DFT results

Q: What does r2SCAN give for rhombohedral Al2HfSc4(0001) surface (space group R-3m) (7.3 Å thin film)?
A: The mean distance to the nearest neighbour is 2.879 Å, the distance between the film's outermost nuclei is 5.933 Å and the shortest distance between two atoms is 2.813 Å.

Q: What does PBEsol give for the (11-20) surface of CsRbO (space group R3m) (10.3 Å film)?
A: The mean distance to the nearest neighbour is 2.613 Å, the distance between the film's outermost nuclei is 8.678 Å and the shortest distance between two atoms is 2.508 Å.

Task: estimate the HSE06 result for trirutile Cr2TeO6(001) surface (9.1 Å thin film).
Answer: mean distance to the nearest neighbour 1.791 Å and distance between the film's outermost nuclei 8.924 Å

Task: estimate the r2SCAN result for hexagonal Al3CuY3Si2(10-10) surface (space group P-62m) (17.8 Å thin film).
Answer: mean distance to the nearest neighbour 2.694 Å, distance between the film's outermost nuclei 16.73 Å and shortest distance between two atoms 2.593 Å